Simulation summary

At the DFT (PBEsol) level, Rh on a lattice site in Ag (elemental silver) (remark: this method missed its lab check) shows a hydrostatic strain-induced shift in formation energy at ΔV/V = -1.5% of -42 meV, a hydrostatic strain-induced shift in formation energy at ΔV/V = +1.5% of 42 meV, a strain-induced change in formation energy, (111) biaxial strain of -2% of -29 meV, a strain-induced change in formation energy, (111) biaxial strain of +2% of 101 meV, a ΔE^f (σ ∥ [100], ε = -1%) of -2 meV and a ΔE^f (σ ∥ [100], ε = +1%) of 6 meV.

According to r2SCAN meta-GGA, Ni on Cu's site at the top of the slip by 1/2[1-10] on (110) in Cu (Fm-3m) has a Bader charge of Ni at the site nearest the fault plane of -0.10 e, a distance between nickel and its closest atom, for Ni on the site nearest the fault plane of 2.313 Å, a Bader charge on Ni in the bulk-like region far from the fault of -0.08 e, a shortest bond length of Ni in the bulk-like region away from the fault of 2.516 Å and a relaxation volume far from the fault of -1.3 Å3.

At the r2SCAN on r2SCAN+rVV10 geometries level, the 180° domain wall parallel to (112̄0) in Al₀.₇₉₂B₀.₂₀₈N (wurtzite, P6_3mc) (inversion domain boundary of armchair type, one random atomic arrangement on 240 sites, no configurational averaging) (remark: not checked against measurements; a lower form on the path isn't counted) shows a γ_DW of 337 mJ/m².

According to RPBE//rev-vdW-DF2, the surface reaction CHNH_ads → CNH_ads + H_ads on single-crystal Mo(110) (remark: not checked against measurements) has a Δ_rE for separately adsorbed species of -0.01 eV.